DFT results

r²SCAN+rVV10 gives a surface Si atom (bonded to 3 N, and to S of the adsorbate; 0.3 Å below the adsorbate-free surface's top heavy atom) beside reacted EtSH (split into C2H5S (on N and Si) and H (on Si)) on clean β-Si3N4(0001) surface (adsorbate coverage of 0.67 per nm²) (remark: the surface is metastable, as it has a lower form; other products may be lower) a shortest Si–N bond length of 1.62 Å, a distance from Si to its farthest bonded N neighbor of 1.80 Å and a Si–S bond length to the adsorbate of 2.36 Å.
r²SCAN+rVV10 gives a Si atom (in C4H12N2Si; bonded to 2 N, and to O of the surface) of the adsorbed product of the step O-SiH(NMe2)2* + H → O-Si(NMe2)2* + H2 (earlier: SiH(NMe2)3 binds at O-H and loses NMe2 as HNMe2) on hydroxylated α-cristobalite SiO2(101) (single silanols, 4.9 OH/nm²) (adsorbate coverage of 0.61 per nm²) (remark: the product may have lower forms) a shortest Si–N bond length of 1.71 Å, a distance from Si to its farthest bonded N neighbor of 1.77 Å, a Si–O bond length to the surface of 1.63 Å and a vertical offset Δz from the highest non-H atom of the pre-adsorption surface of 1.6 Å.